Computed values

crystal & case & method & net atomic charge of tungsten from intrinsic atomic orbitals [e] & partial charge of the coordinated chlorine atom in the intrinsic atomic orbital basis [e] & average IAO charge per hydroxide ligand [e] & average H2O ligand charge (IAO) [e] & partial charge on the most positive H atom from intrinsic atomic orbital analysis [e] & spin population on W \\
\hline
[WCl(OH)3(H2O)2] (solvent: water) & distorted octahedral, triplet & ωB97M-V/SMD//B3LYP-D4 with no outer waters & 1.65 & -0.56 & -0.48 & 0.18 & 0.444 & 1.87 \\